First-principles data

PbBa2F6 (Immm, #71) / DFT (PBEsol) / m_e* 0.95 m0
SiBiTe3 (R-3, #148) / DFT-LDA / m_e* 0.11 m0
SnIn3Sr3Ge2H3 (R3, #146) / AM05 / m_e* 0.21 m0
PdCs2S2 (Immm, #71) / HSE06 hybrid DFT (remark: doubtful) / m_e* 1.30 m0
Mg8S6TeSe (I-42m) / r²SCAN+rVV10 / m_e* 0.31 m0
Zn12Si5GeO24 (P1, #1) / HSE06 hybrid DFT / m_e* 0.38 m0
InAl3AsSb3 (Cm) / r2SCAN meta-GGA / m_e* 0.12 m0
VMg2I6 (P-31m, #162) / rVV10 (remark: doubtful) / m_e* 1.45 m0
Zn2Cd3SeTe4 (Imm2, #44) / r²SCAN+SOC / m_e* 0.09 m0
BiCaSbO4 (C2/m, #12) / DFT (PBEsol) / m_e* 0.62 m0
TlLaSeTe (R3m, #160) / r2SCAN meta-GGA / m_e* 1.13 m0
GaAl3As2Sb2 (Cm) / HSE06 hybrid DFT / m_e* 0.13 m0
Ga2ZnSe3Te (C2, #5) / vdW-DF-cx / m_e* 0.13 m0
TeAsCl (P63mc, #186), nanosheet, 1L / DFT-LDA / m_e* 0.15 m0
Ga4AlP2As3 (Cm, #8) / r²SCAN+D3(BJ) (remark: doubtful) / m_e* 0.12 m0
Ca3Ba3AsP5 (R3, #146) / r²SCAN+rVV10 / m_e* 0.29 m0
CaTlTeI (R3m) / DFT-LDA (remark: doubtful) / m_e* 0.94 m0
Sn2S3Se (Cm, #8), nanosheet, 1L / rev-vdW-DF2 (remark: doubtful) / m_e* 0.36 m0
Pb2Cl5F (I4mm, #107) / DFT-LDA / m_e* 0.38 m0
SnBiSbTe4 (P2/m) / r²SCAN+rVV10 / m_e* 0.14 m0
Sb2Te2O7 (C2/m) / r2SCAN meta-GGA (remark: doubtful) / m_e* 0.74 m0
CdInGaGeN4 (I-4) / DFT-LDA / m_e* 0.09 m0
Mo3W2S9Se (Cm, #8) / HSE06+D3(BJ) / m_e* 0.60 m0
Zn3Cd3Te3SSe2 (Cm, #8) / r2SCAN meta-GGA / m_e* 0.11 m0
Te2As2S (R-3m, #166) / r²SCAN+rVV10 / m_e* 0.11 m0
AlAsSiS (P3m1, #156), nanosheet, 1L / rVV10 / m_e* 0.49 m0
ZrHf2S4Se2 (Cm, #8), nanosheet, 1L / r²SCAN+D3(BJ) (remark: doubtful) / m_e* 0.44 m0
LaHI2 (Cmcm, #63) / r²SCAN+D3(BJ) / m_e* 1.30 m0
alpha-ZrNCl, nanosheet, 3-layer slab / TM / m_e* 0.34 m0
β-Sn3N4 (P63/m) / r2SCAN meta-GGA / m_e* 0.11 m0
GaCd2CuTe3S (Cm, #8) / DFT (PBEsol) / m_e* 0.05 m0
MgSr2S3 (P-3m1, #164) / TASK / m_e* 0.44 m0